Q: What does optB88-vdW give for a neutral N vacancy (site 3 of 3) in Hf3CN2 [P4/mmm] (48-atom cell)?
A: The density of states within about 0.4 eV of the Fermi level is 0.242 states/eV per atom.

Q: What does BEEF-vdW give for Ta3NbIr2Al6 [P3m1]?
A: The volume is 15.6 Å³/atom.

Task: estimate the r²SCAN50 result for monoclinic K3GeSe3 [C2/m].
Answer: calculated widest gap near the Fermi level 5.164 eV and calculated gap between filled and empty levels 5.164 eV

Q: What does HSE give for a neutral Pd self-interstitial (Pd_i) in monoclinic PtPdTeSe3 [Pc] (24-atom cell, from the pure elements) (remark: doubtful: it includes the strain energy of another functional's geometry)?
A: The formation energy is 1.08 eV.

Task: estimate the PBEsol+U result for a (010)-oriented surface of cobaltite (CoAsS) (5.5 Å film).
Answer: surface energy 1.41 J/m2

Task: estimate the r²SCAN result for the trigonal MgBeSe2(11-20) surface [P3m1] (7.8 Å film).
Answer: electron affinity 2.54 eV

Q: What does HSE give for the trigonal MnHfSb2(10-10) surface [P-3m1] (13.7 Å film) (remark: doubtful: it includes the strain energy of another functional's geometry)?
A: The surface energy is 0.84 J/m2.

Q: What does r²SCAN give for a substitutional Al impurity at the Cd site (Al_Cd) in cubic perovskite CsCdF3 [Pm-3m] (1 in 7)?
A: The lattice constant a is 4.465 Å, the mean distance from the doped site to its 6 nearest neighbours is 1.846 Å and the change in volume per atom is -1.502 %.